Simulation summary

Sc3Sb2Te, slab cut parallel to the (010) plane, parent-cubic {110} orientation, with a thickness of about 12 Å by SOGGA → work function 4.03 eV
(100)-oriented CaAu2Zn5 surface in Immm, 9.5 Å slab by DFT (r2SCAN) → work function 3.81 eV
(100)-oriented SrLa4Pt4 surface in I4/m, 19.1 Å slab by BEEF-vdW → work function 3.20 eV
(11-20)-oriented Zr6AlO surface in R-3, 8.4 Å slab by hybrid DFT (HSE06) → work function 3.61 eV
(110)-oriented Ta4NbMo5 surface in P4/mmm, 9.0 Å slab by DFT (r2SCAN) → work function 4.61 eV
Mg2YAs2, (11-20) film, about 11 Å thick (on the ordered crystal's own axes), with In for the outermost Mg by HISS+SOC → work function 3.59 eV
(10-10)-oriented CrRhAs surface in P-62m, 11.1 Å slab by DFT (r2SCAN) (remark: not the ground state) → work function 4.24 eV
(0001)-oriented VCo3 surface in P63/mmc, 12.0 Å slab by DFT (r2SCAN) (remark: doubtful) → work function 4.93 eV
(100)-oriented Ba2MnO4 surface in I4/mmm, 9.8 Å slab by vdW-DF-cx (remark: not the ground state) → work function 2.99 eV
(10-10)-oriented Sc2InN surface in P63/mmc, 8.4 Å slab by DFT-LDA → work function 3.07 eV
(110)-oriented HfV2WN2 surface in P4mm, 8.7 Å slab by DFT (PBEsol) → work function 3.83 eV
(010)-oriented ScSbTe surface in Pnma, 8.1 Å slab by optB88-vdW → work function 4.60 eV
HfIn2, slab cut parallel to the (010) plane, ≈14-Å-thick layer by DFT (PBEsol) → work function 3.96 eV
ScIrGa2, (110) film, about 8 Å thick (on the ordered crystal's own axes), with Hf for the outermost Sc by hybrid DFT (HSE06) → work function 3.76 eV
(110)-oriented RhNiCuZn surface in F-43m, 6.1 Å slab by DFT (r2SCAN) → work function 4.83 eV
(001)-oriented SrIr4In6 surface in I-42m, 5.0 Å slab by DFT (r2SCAN) → work function 4.35 eV